We ran optB88-vdW//rev-vdW-DF2 on transfer of the cyclo-CCHCHCHCH ligand from the Ru adatom of Ru(cyclo-CCHCHCHCH)* to the Ru(0001) surface (remark: the same calculation in rev-vdW-DF2 missed its lab check) and found that its transition-state energy relative to the adsorbed reactant is 0.77 eV.